{"formula": "Ti2Mo2S7Te", "sg": "P3m1", "case": "neutral S vacancy (site 4 of 7), 36-atom cell", "xc": "rVV10", "density of states within about 0.4 eV of the Fermi level [states/eV per atom]": 0.470, "spin polarisation near the Fermi level [%]": 11.79, "largest spin moment on one atom [μB]": 0.436}
{"formula": "orthorhombic La2Cu2Ga(100)", "sg": "Immm", "case": "4.3 Å thin film", "xc": "DFT-HSE06", "density of states within about 0.2 eV of the Fermi level [states/eV per atom]": 0.756}
{"formula": "tetragonal Sc2Ge", "sg": "P4/nmm", "xc": "DFT-PBEsol", "remark": "without LO-TO splitting", "top optical phonon [cm⁻¹]": 275}
{"formula": "orthorhombic In3Ga2AlGeSb5", "sg": "Fmm2", "case": "widely separated impurity pair", "xc": "DFT-PBEsol", "interaction energy of the pair (negative for attraction) [eV]": -0.066}
{"formula": "MoPtNi4", "sg": "F-43m", "case": "neutral Pt vacancy, 24-atom cell", "xc": "DFT-PBEsol", "density of states within about 0.4 eV of the Fermi level [states/eV per atom]": 1.030}
{"formula": "rhombohedral MgCd3ZnTe5", "sg": "R3m", "xc": "DFT (LDA)", "mean electron mass [electron masses]": 0.07}
{"formula": "tetragonal Pt8Cu", "sg": "I4/mmm", "xc": "DFT-PBEsol", "density of states within about 0.4 eV of the Fermi level [states/eV per atom]": 1.308}
{"formula": "hexagonal PbSe", "sg": "P63/mmc", "measured": "PbSe (cubic, Fm-3m): formation enthalpy -103 kJ/mol", "xc": "OFR2", "remark": "doubtful: it includes the strain energy of another functional's geometry", "energy of formation [eV per atom]": -0.58}
{"formula": "rhombohedral In4PAs3", "sg": "R-3m", "xc": "MACE-MPA-0 (machine-learned potential)", "volume [Å³ per atom]": 22.8}
{"formula": "orthorhombic LaIr2Al3(110)", "sg": "Cmcm", "case": "18.5 Å thin film", "xc": "HSE12", "remark": "doubtful: it includes the strain energy of another functional's geometry", "surface energy [J/m²]": 1.70}
{"formula": "trigonal TiPdTe4", "sg": "P-3m1", "case": "Zr_Ti, 1 in every 4 substituted", "xc": "r2SCAN+rVV10", "density of states within about 0.4 eV of the Fermi level [states/eV per atom]": 0.549}
{"formula": "MgPt2Ga", "sg": "P63/mmc", "case": "neutral Pt vacancy, 32-atom cell", "xc": "DFT-r2SCAN", "density of states within about 0.4 eV of the Fermi level [states/eV per atom]": 0.354}
{"formula": "InS", "case": "Sn substituting for In in a sheet, 1 in 18", "xc": "DFT-HSE06", "remark": "doubtful: it includes the strain energy of another functional's geometry", "substitution energy [eV]": 1.65}
{"formula": "LiCa2NTe", "sg": "P4/mmm", "case": "neutral Li vacancy, 30-atom cell, from the pure elements", "xc": "DFT-PBEsol", "defect formation energy [eV]": 2.17}
{"formula": "trigonal Ga3AlP2Sb2", "sg": "P3m1", "xc": "r2SCAN+rVV10+SOC", "density of states within about 0.4 eV of the Fermi level [states/eV per atom]": 0.046}
{"formula": "Ti3IrRhIn3", "sg": "P3", "case": "Co substituting for Rh, 1 in 6", "xc": "DFT-r2SCAN", "substitution energy [eV]": 1.27}